Computed values

With PBEsol, we obtain for the clean TaC(100) surface with an adsorbed Mg_5 cluster (non-reacted adsorption configuration) (remark: the same calculation in r2SCAN+rVV10 missed its lab check; a larger cell may hold a lower, longer shape) a relative energy of the upright or heaped isomer with respect to the flat-lying isomer of 0.61 eV.